First-principles data

With rev-vdW-DF2, we obtain for the reaction NH3* + Cl* → NH2* + HCl* on Si-terminated hexagonal MoSi2(10-11) (remark: not checked against measurements) a reaction energy (each species adsorbed separately) of 0.78 eV.
Calculations on Hf<sub>9</sub>Ni<sub>11</sub> [#87] (relaxed using the r2SCAN functional) with HSE06 + Boltzmann transport with a constant mean free path (remark: not checked against measurements) yield a transverse orbital magnetoresistance Δρ/ρ (averaged over three axes, with field times mean free path at 100 T nm) of 4.3 %, a transverse orbital magnetoresistance Δρ/ρ (averaged over three axes, with field times mean free path at 1000 T nm) of 120 %, a longitudinal orbital magnetoresistance Δρ/ρ (averaged over three axes, with field times mean free path at 100 T nm) of 2.2 % and a longitudinal orbital magnetoresistance Δρ/ρ (averaged over three axes, with field times mean free path at 1000 T nm) of 30 %.
With r2SCAN on HSE06 geometries, we obtain for the V<sub>Si</sub>–F<sub>i</sub> center in c-silicon (charge 0, spin 1/2, about Cs symmetry, nucleus: Si with 4 Si at 2.35 to 2.36 Å, 3.74 Å from the atom with the most spin, mean of 2 alike) a net spin on the atom (in its Voronoi cell) of 0.033 electrons.
With ωB97M-V/SMD//B3LYP-D4, we obtain for the SiH(OH)-Si + HF<sub>2</sub>⁻ reaction in water (Si–Si cleavage, (100)-like edge of the H-capped Si10 cage) (3 additional explicit H₂O, etchant at 1 mol L⁻¹, associative reaction path) (remark: this method missed its lab check) an electronic energy of the reactant complex relative to the separated reactants of -39.9 kJ/mol, an electronic energy of the first transition state relative to the separated reactants (Si-F forms and 2 H transfers) of -16.6 kJ/mol, an electronic energy of the first intermediate relative to the separated reactants (adduct) of -33.1 kJ/mol, an electronic energy of the second intermediate relative to the separated reactants (with the bond broken and a new group on the center) of -19.9 kJ/mol, an electronic energy of the third transition state relative to the separated reactants (H transfer) of 0.1 kJ/mol and an electronic energy of the product complex relative to the separated reactants of -154.7 kJ/mol.